Simulation summary

[r²SCAN] Na₂CoS₂ (Ibam): formation energy = -0.98 eV per atom
[r²SCAN] AgMnSi₂O₆ (C2/c): formation energy = -2.31 eV per atom
[r²SCAN+rVV10] Cs₆AuSbPo (P-6): formation energy = -0.68 eV per atom
[PBE] Nb₅Si₃C Nowotny phase: formation energy = -0.68 eV per atom
[PBE] K₂FeIO₆ (Fm-3m): formation energy = -0.95 eV per atom
[PBE] Cs₃VCO₈ (Cm): formation energy = -1.68 eV per atom
[r²SCANh] Li₂SrMgP₂ (P-3m1): formation energy = -1.00 eV per atom
[r²SCAN] Li₃Mg₂Cu₂Al (I-4m2): formation energy = -0.03 eV per atom
[PBE] L12 Fe₃Ga: formation energy = -0.13 eV per atom
[r²SCAN+D3] SrGa₂Se₄ (Cccm): formation energy = -1.24 eV per atom
[HSE06] Na2CdO2 (Cc): formation energy = -1.17 eV per atom
[r²SCAN] Na2LiNb2O6 (R-3): formation energy = -2.54 eV per atom